DFT results

A neutral nickel interstitial ($\mathrm{Ni_{i}}$) in Bi$_{2}$NiO$_{6}$ (Pnnm, #58) (vs. pure elements, 36 atoms/cell) was studied in HSE06 (remark: doubtful: it includes the strain energy of another functional's geometry), where its defect formation energy equals -4.16 eV.

Neutral tin on the titanium site ($\mathrm{Sn_{Ti}}$) (next to 1 Sn and 11 Ti) in SnTi$_{8}$ (I4/mmm, #139) (27-atom host supercell, Ti-rich regime) was studied in r2SCAN+SOC (remark: doubtful: it includes the strain energy of another functional's geometry), where its defect formation energy equals 0.26 eV.

Within HSE06, a neutral hydrogen interstitial ($\mathrm{H_{i}}$) in Mo$_{2}$TaTi (P4mm, #99) (vs. pure elements, 32 atoms/cell) (remark: doubtful: it includes the strain energy of another functional's geometry) is found to have a defect formation energy of -0.73 eV.

Within PET-OMat-S (machine-learned potential), a neutral missing sulfur atom ($\mathrm{V_{S}}$) (site 3 of 4) in pseudo-hollandite Cr$_{5}$TlS$_{8}$ (vs. pure elements, 28 atoms/cell) (remark: not the ground state) is found to have a defect formation energy of 2.31 eV.

Within r²SCAN, a neutral missing zirconium atom ($\mathrm{V_{Zr}}$) in AlZr$_{2}$Sc (P4/mmm, #123) (vs. pure elements, 32 atoms/cell) is found to have a defect formation energy of 1.95 eV.

Within PET-OMat-S (machine-learned potential), a neutral copper interstitial ($\mathrm{Cu_{i}}$) in Ca$_{2}$LiNTe (P4/mmm, #123) (vs. pure elements, 30 atoms/cell) is found to have a defect formation energy of 2.10 eV.

A neutral missing vanadium atom ($\mathrm{Va_{V}}$) in VHf$_{3}$C$_{4}$ (Pm-3m, #221) (vs. pure elements, 32 atoms/cell) was studied in BEEF-vdW (remark: doubtful: it includes the strain energy of another functional's geometry), where its defect formation energy equals 5.09 eV.

A neutral missing palladium atom ($\mathrm{V_{Pd}}$) (site 4 of 4) in BiPd$_{9}$Nb$_{2}$ (P4/mmm, #123) (vs. pure elements, 24 atoms/cell) was studied in vdW-DF3-opt2 (remark: doubtful: it includes the strain energy of another functional's geometry), where its defect formation energy equals 1.44 eV.

Within PET-OMat-S+D3(BJ) (machine-learned potential), neutral lead on the palladium site ($\mathrm{Pb_{Pd}}$) in PbPdTi (F-43m, #216) (vs. pure elements, 24 atoms/cell) is found to have a defect formation energy of 3.97 eV.

Neutral hafnium on the niobium site ($\mathrm{Hf_{Nb}}$) in IrNb$_{2}$HfO$_{8}$ (Cmmm, #65) (vs. pure elements, 24 atoms/cell) was studied in HSE06 (remark: doubtful: it includes the strain energy of another functional's geometry), where its defect formation energy equals -2.64 eV.

A neutral Ba vacancy (next to 3 Br, 1 Pd and 2 Pt) in Ba4PtPdBr2 (P2/m) (32-atom cell, from the pure elements) was studied in PET-MAD-S 1.6 (machine-learned potential), where its defect formation energy equals 2.01 eV.

Within r2SCAN+D4, a neutral missing selenium atom ($\mathrm{V_{Se}}$) in Sr$_{3}$SSe$_{2}$ (Immm, #71) (vs. pure elements, 30 atoms/cell) (remark: doubtful: it includes the strain energy of another functional's geometry) is found to have a defect formation energy of 5.23 eV.

Within r²SCAN, a neutral missing yttrium atom ($\mathrm{V_{Y}}$) in Ga$_{2}$Zn$_{6}$Y (P4/mmm, #123) (vs. pure elements, 36 atoms/cell) (remark: doubtful) is found to have a defect formation energy of 3.26 eV.

A neutral missing boron atom ($\mathrm{V_{B}}$) in YLiB$_{4}$H$_{16}$ (P-42m, #111) (vs. pure elements, 44 atoms/cell) was studied in r2SCAN+D3(BJ), where its defect formation energy equals 2.84 eV.

A neutral missing zinc atom ($\mathrm{V_{Zn}}$) in ZnRh$_{3}$Sr$_{2}$ (R-3m, #166) (vs. pure elements, 24 atoms/cell) was studied in PET-OMat-S (machine-learned potential), where its defect formation energy equals 1.98 eV.

A neutral bromine interstitial ($\mathrm{Br_{i}}$) in cesium bromodiiodide (Pnma, #62) (vs. pure elements, 32 atoms/cell) was studied in r²SCAN (remark: doubtful: the cell, or its vacuum, may be too small for this result), where its defect formation energy equals 0.29 eV.

Within PBEsol, a neutral missing copper atom ($\mathrm{V_{Cu}}$) (site 2 of 3) in Cu$_{5}$NiPt$_{2}$ (Pbam, #55) (vs. pure elements, 32 atoms/cell) is found to have a defect formation energy of 1.47 eV.

A neutral missing zinc atom ($\mathrm{V_{Zn}}$) (site 2 of 3) in Zn$_{5}$Pt$_{6}$Zr (C2/m, #12) (vs. pure elements, 36 atoms/cell) was studied in PBEsol (remark: doubtful), where its defect formation energy equals 1.39 eV.

Within PBEsol, a neutral Ca vacancy in Ba2CaAu (P4/mmm) (32-atom cell, from the pure elements) is found to have a defect formation energy of 0.83 eV.

A neutral missing palladium atom ($\mathrm{V_{Pd}}$) (site 2 of 5) in Pd$_{12}$Zr$_{3}$Mg (P4/mmm, #123) (vs. pure elements, 32 atoms/cell) was studied in r²SCAN, where its defect formation energy equals 2.25 eV.

Within LAK, a neutral missing tellurium atom ($\mathrm{V_{Te}}$) (site 3 of 3) in Hg$_{3}$MgTe$_{4}$ (Pmn2$_{1}$, #31) (vs. pure elements, 32 atoms/cell) (remark: doubtful: it includes the strain energy of another functional's geometry) is found to have a defect formation energy of 0.83 eV.

A neutral missing tellurium atom ($\mathrm{V_{Te}}$) in Sc$_{4}$C$_{2}$SbTe (P-6m2, #187) (vs. pure elements, 32 atoms/cell) was studied in HSE06 (remark: doubtful: it includes the strain energy of another functional's geometry), where its defect formation energy equals 2.26 eV.

Within r²SCAN, a neutral missing niobium atom ($\mathrm{V_{Nb}}$) in GaAlNb$_{6}$ (Pm-3, #200) (vs. pure elements, 32 atoms/cell) is found to have a defect formation energy of 2.08 eV.

A neutral La vacancy (site 3 of 5) in MgLa14Bi (P4/mmm) (32-atom cell, from the pure elements) was studied in PBEsol, where its defect formation energy equals 1.38 eV.

Within HSE06, a neutral hafnium interstitial ($\mathrm{Hf_{i}}$) in Sn$_{2}$ZrHfS$_{8}$ (I-4m2, #119) (vs. pure elements, 24 atoms/cell) is found to have a defect formation energy of -0.73 eV.

A neutral O interstitial in Al2Ti2GeO9 (C2/m) (56-atom cell, from the pure elements) was studied in r2SCAN+rVV10 (remark: doubtful: the cell isn't fully relaxed), where its defect formation energy equals 1.39 eV.

Within PET-OMat-S+D3(BJ) (machine-learned potential), neutral aluminum on the antimony site ($\mathrm{Al_{Sb}}$) (site 2 of 3) in Al$_{4}$In$_{2}$As$_{3}$Sb$_{3}$ (P3m1, #156) (vs. pure elements, 48 atoms/cell) is found to have a defect formation energy of 2.32 eV.

Within r2SCAN-L, a neutral O vacancy (3-fold site) in NiVO4 (C2/c) (36-atom cell, from the pure elements) (remark: doubtful: it includes the strain energy of another functional's geometry) is found to have a defect formation energy of 0.96 eV.

Within HSE06, a neutral Se vacancy (site 2 of 4) in PtSeTe (P3m1) (36-atom cell, from the pure elements) (remark: doubtful: it includes the strain energy of another functional's geometry) is found to have a defect formation energy of 1.62 eV.

A neutral Ti vacancy in TiV4Mo3 (P4/mmm) (32-atom cell, from the pure elements) was studied in LDA (remark: doubtful: it includes the strain energy of another functional's geometry), where its defect formation energy equals 3.43 eV.

A neutral missing selenium atom ($\mathrm{V_{Se}}$) in Cu$_{2}$BaGeS$_{3}$Se (P1, #1) (vs. pure elements, 32 atoms/cell) was studied in r²SCAN, where its defect formation energy equals 1.66 eV.

A neutral missing copper atom ($\mathrm{V_{Cu}}$) in CuMoTi$_{6}$ (I4/mmm, #139) (vs. pure elements, 32 atoms/cell) was studied in HSE06 (remark: doubtful: it includes the strain energy of another functional's geometry), where its defect formation energy equals 1.72 eV.